Calculated properties

r2SCAN meta-GGA run on ordered Hg0.25Zn0.75Se in No. 156, neutral Se monovacancy (V(Se)) (site 3 of 4), supercell of 32 atoms finished: mean outward shift of the defect site's first shell of neighbours = -0.198 Å, largest shift of a host atom = 0.924 Å
GAM run on InAlS3, P at the S position (P(S)) (site 1 of 3) in a sheet, 1-in-24 replacement finished: net spin moment of the cell = 1 μB, largest spin moment on one atom = 0.410 μB
r2SCAN meta-GGA run on Pb4S2SeTe (100) surface in No. 12, slab thickness = 14.0 Å finished: ionization potential = 5.5 eV
r2SCAN+D3(BJ)-ATM run on LaPS in Pnma, Sb substituting for P, 1 in 8 finished: substitution energy = 0.5 eV
HSE06 hybrid DFT run on Sc7NiCl12 in R-3, neutral Sc interstitial, 40-atom cell finished: theoretical widest gap near the Fermi level = 0.579 eV, theoretical gap between filled and empty levels = 0.579 eV, net spin moment of the cell = 3 μB, largest spin moment on one atom = 0.765 μB
rMS-RPBEl run on vacancy-ordered double perovskite Cs2HfBr6 (111) surface in No. 225, slab thickness = 6.2 Å finished: electron affinity = 2.6 eV
PET-OMAD-S (machine-learned potential) run on Hf5TiN5 (100) surface in No. 12, slab thickness = 14.1 Å finished: surface energy = 2.9 J/m²
r2SCAN meta-GGA run on BaNb4O6 in No. 65, Cl at the O position (Cl(O)) (4-fold site), 1-in-18 replacement finished: density of states within about 0.4 eV of the Fermi level = 0.276 states/eV per atom
HSE06+BSE run on PbB2O3F2 in No. 157, sheet, number of layers: 1 finished: binding energy of the lowest direct exciton = 2.088 eV, energy of the lowest bright exciton = 3.157 eV
r2SCAN meta-GGA run on Ga3AlPAs3 in Pmm2, neutral Ga-on-P antisite, 32-atom cell (remark: doubtful) finished: net spin moment of the cell = 0.296 μB, largest spin moment on one atom = 0.050 μB
DFT (PBEsol) run on MnFe3Co2Si2 in No. 115 finished: net magnetic moment = 1.1 μB per atom
GAM run on antiperovskite Ba3SnO in No. 221, H at the O position (H(O)), 1-in-8 replacement (remark: doubtful) finished: net spin moment of the cell = 0.003 μB, largest spin moment on one atom = 0.000 μB
DFT-LDA run on Ni4AgAl5 (110) surface in No. 123, slab thickness = 8.1 Å finished: work function = 4.7 eV
DFT (PBEsol) run on Fe2AgS3, (001) film, slab thickness of about 11 Å finished: lattice constant a = 6.165 Å, lattice constant b = 6.239 Å, mean distance to the nearest neighbour = 2.169 Å, height between the outermost atoms = 9.313 Å
r2SCAN meta-GGA run on MgCd2Zn3S6 in No. 8, Li at the Zn position (Li(Zn)) (site 1 of 3), 1-in-9 replacement finished: lattice constant a = 14.62 Å, lattice constant b = 3.940 Å, lattice constant c = 9.499 Å, mean distance from the doped site to its 4 nearest neighbours = 2.437 Å, change in volume per atom = 0.173 %
r2SCAN meta-GGA run on UAsS (001) surface in No. 129, slab thickness = 7.9 Å finished: work function = 4.3 eV
r2SCAN meta-GGA run on GaAl4P4As in Imm2, (100) surface, 5.8 Å film finished: ionization potential = 5.6 eV
mBEEF run on ZrSHCl in No. 160 finished: hole mass (harmonic mean over directions) = 0.933 m_e
DFT (PBEsol) run on Cu3SbS4 in Pmn21, Cr substituting for Cu (site 1 of 2), 1 in 12 finished: density of states within about 0.4 eV of the Fermi level = 0.419 states/eV per atom
PBEsol+DMFT run on Mn2ZnGa in Fm-3m, Fe substituting for Mn, 1 in 16 finished: largest lasting moment of a d shell in the paramagnet = 2.657 μB, largest instantaneous moment of a d shell = 3.018 μB
PET-OMAD-S (machine-learned potential) run on Y3Sc3RhSi2 in No. 189 finished: shear modulus (Hill average) = 39.15 GPa, Young's modulus (Hill average) = 100.3 GPa, elastic constant C11 = 124.6 GPa, elastic constant C12 = 48.71 GPa, elastic constant C13 = 58.70 GPa, elastic constant C33 = 106.8 GPa
MACE-MPA-0 (machine-learned potential) run on ZrIrCu in Cmcm finished: shear modulus (Hill average) = 61.72 GPa, Young's modulus (Hill average) = 164.5 GPa, Poisson's ratio (Hill average) = 0.333, longitudinal speed of sound in a polycrystal = 4.643 km/s, transverse speed of sound in a polycrystal = 2.323 km/s, elastic Debye temperature = 303.0 K
r2SCAN meta-GGA run on V3Cr2Ru (101) surface in No. 123, slab thickness = 11.0 Å finished: density of states within about 0.2 eV of the Fermi level = 0.877 states/eV per atom
SevenNet-l3i5 (machine-learned potential) run on Ag2GeS3 in No. 36, Sn at the Ge position (Sn(Ge)), 1-in-6 replacement finished: substitution energy = 0.0 eV